HSE06 gives As on N's site next to Fe on Ga's site in wurtzite GaN in P63mc (charge +2, spin 5/2, about Cs symmetry, nucleus: Ga with 4 N at 1.91 to 1.98 Å, 2.78 Å from the atom with the most spin) (remark: a state with opposed spins is lower; not HSE06's ground state; the isotropic part lacks core polarization) a ⁶⁹Ga principal hyperfine coupling constant (smallest in magnitude) of 3.41 MHz, an intermediate-magnitude principal value of the ⁶⁹Ga hyperfine tensor of 3.86 MHz and a largest-magnitude principal value of the ⁶⁹Ga hyperfine tensor of 5.42 MHz. HSE06 gives a substitutional Ca impurity at the Ga site in beta-Ga2O3 (charge 0, spin 1/2, on the Ga site with 6 O at a mean 2.00 Å, about C1 symmetry, nucleus: Ga with 6 O at 1.93 to 2.08 Å, 3.51 Å from the atom with the most spin) (remark: the isotropic part lacks core polarization) a ⁶⁹Ga principal hyperfine coupling constant (smallest in magnitude) of -6.19 MHz, an intermediate-magnitude principal value of the ⁶⁹Ga hyperfine tensor of -7.38 MHz and a largest-magnitude principal value of the ⁶⁹Ga hyperfine tensor of -7.51 MHz.